DFT results

Task: estimate the DFT (PBEsol) result for garnet-type Li<sub>3</sub>Nd<sub>3</sub>O<sub>12</sub>Te<sub>2</sub>.
Answer: incompressibility 121 GPa

Task: estimate the r2SCAN+rVV10 result for tetragonal B<sub>2</sub>CoMn<sub>2</sub> in P4/mbm.
Answer: average volume per atom 9.0 Å3/atom